compound  symmetry  functional  ΔH_mix relative to ZrSe2 (Pca21) and HfSe2 (Pca21) [meV atom⁻¹]
ordered Hf0.25Zr0.75Se2  P1  PET-OMAD-S (machine-learned potential)  -0.103